At the PBEsol ΔSCF on r2SCAN+rVV10 geometries level, a surface Mo atom (bonded to H and 10 Mo; level with the adsorbate-free surface's top heavy atom; one of 2 alike) beside the adsorbed product of the step Ti(NMe2)3* → Ti(NMe2)2* + NMe2* (earlier: Ti(NMe2)4 dissociates at its bond to NMe2) on bare Mo(110) (coverage 0.89 per nm²) (remark: its lab check passed, but had no case like this; the product may have lower forms) shows a Mo 3d5/2 core-level binding energy relative to EF (calibrated against one experimental peak) of 227.59 eV and a binding energy offset of the molybdenum 3d5/2 photoemission peak from the substrate's own peak of -0.31 eV.